## NaPSe3 [C2/m], (010) surface, 15.3 Å film
DFT-PBEsol results
surface energy σ: 0.2 J m-2

## tetragonal MgCdS2 [No. 115], (100) facet, 14.2 Å film
r2SCAN+D4 results
surface energy σ: 0.7 J m-2

## Mn2Rh6B [Fm-3m], (111) surface, 17.9 Å film
DFT-PBEsol results
surface energy σ: 2.4 J m-2

## Y5SnSe4 [I4/m], (100) surface, 4.6 Å film
SevenNet-0 (machine-learned potential) results
surface energy σ: 0.8 J m-2

## monoclinic Mg2Pd2In3 [No. 12], (100) facet, 9.1 Å film
hybrid DFT (HSE06) results
remark: doubtful: it includes the strain energy of another functional's geometry
surface energy σ: 0.9 J m-2

## orthorhombic FrPbBi [No. 44], (010) facet, 10.8 Å film
DFT-PBEsol results
surface energy σ: 0.2 J m-2

## monoclinic Fe5C2 [No. 15], (001) facet, 7.3 Å film
hybrid DFT (HSE06) results
remark: doubtful: it includes the strain energy of another functional's geometry
surface energy σ: 1.8 J m-2

## cubic CuTeSe [No. 198], (110) facet, 8.9 Å film
DFT (LDA) results
remark: doubtful: it includes the strain energy of another functional's geometry
surface energy σ: 0.6 J m-2